DFT results

With DFT-HSE06, we obtain for ZrTa$_{2}$SiC$_{4}$ (P3m1) a stiffness matrix element C33 of 259.3 GPa, a stiffness matrix element C44 of 50.63 GPa, a Poisson's ratio (Voigt–Reuss–Hill average) of 0.354, a longitudinal wave velocity of the polycrystalline aggregate of 5.802 km s⁻¹, a shear sound speed (polycrystalline) of 2.754 km s⁻¹ and an elastic Debye temperature θ$_{D}$ of 386.9 K. Calculations on Na$_{2}$TaVS$_{4}$ (P-6m2) with DFT-r2SCAN (remark: doubtful: the cell isn't fully relaxed) yield an atomic volume of 17.0 Å^3/atom. Calculations on PaRu$_{2}$In (Fm-3m) (+1.6% isotropic strain within the (001) plane) with DFT-PBEsol yield a lowest ω$_{opt}$(Γ) (< 0 if imaginary) of 90.07 1/cm. Calculations on Zn$_{2}$Si$_{2}$AsP$_{2}$Sb (P1) with DFT-PBEsol yield an electron effective mass of 0.23 m₀. With DFT-PBEsol, we obtain for Y4Rh2Co2BC (I4/mmm) a net magnetization of 0.09 μ_B/atom. Calculations on FeCo$_{2}$Ga$_{3}$ (P4/mmm) (+2% isotropic strain within the (001) plane) with DFT-r2SCAN yield a spin polarization near E$_{F}$ of -12.37 % and a largest local magnetic moment (spin contribution) of 1.944 μ_B. With mBEEF, we obtain for SrCuO$_{6}$I (P-31c) (remark: doubtful: it includes the strain energy of another functional's geometry) an energy relative to the P312 ordering of -1.039 meV per atom. Calculations on Li$_{2}$CrBr$_{4}$ (C2/m) ((010) biaxial strain, ε$_{∥}$ = +1.6%, ε$_{⊥}$ = 0) with vdW-DF-C09 yield a net magnetization of 0.00 μ_B/atom. Calculations on In4AlP3Sb2 (I-4m2) with DFT-PBEsol yield an elastic Debye temperature θ$_{D}$ of 263.1 K. With DFT-HSE06, we obtain for Ta$_{2}$Co$_{2}$AlAs (Pmm2) a density ρ of 10.71 g/cm3 and an average nearest-neighbor distance of 2.437 Å. Calculations on Y$_{2}$MnS$_{4}$ (Fd-3m) with DFT (LDA) yield a harmonic mean of the directional hole effective masses of 0.344 m₀, a largest local magnetic moment (spin contribution) of 4.010 μ_B, a magnetocrystalline anisotropy energy (positive for an easy axis) of 0.000 meV per atom, a uniaxial magnetocrystalline anisotropy constant K$_{u}$ (positive for easy axis) of 0.000 MJ/m³ and an orbital magnetic moment of the most magnetic element of 0.006 μ_B. With vdW-DF-cx, we obtain for CoNiAl$_{2}$ (Pmma) (+2% isotropic strain within the (010) plane) an average DOS within approximately ±0.2 eV of the Fermi level of 0.509 states/eV per atom.